First-principles data

At the PBE level, Zn2STe (P-4m2) (-0.75% biaxial strain in the (110) plane) shows a lowest q = 0 optical phonon frequency ν_opt (minus sign if imaginary) of 65.78 1/cm.

At the PBE level, orthorhombic ordered Hf0.75Ti0.25O2 (Cmmm) shows an average electron effective mass of 1.46 m0.